Calculated properties

Within r2SCAN+rVV10, Rb2TiIBr5 (space group I4mm) is found to have an elastic constant (C11) of 30.4 GPa, an elastic constant (C12) of 6.0 GPa, an elastic constant (C13) of 12.7 GPa, an elastic constant (C33) of 23.7 GPa, an elastic constant (C44) of 11.5 GPa and an elastic constant (C66) of 4.8 GPa. Within r2SCAN, Sc2FeIn8 (space group P4/mmm) is found to have an elastic constant (C11) of 113 GPa, an elastic constant (C12) of 35.7 GPa, an elastic constant (C13) of 46.9 GPa, an elastic constant (C33) of 112 GPa, an elastic constant (C44) of 25.0 GPa and an elastic constant (C66) of 31.8 GPa.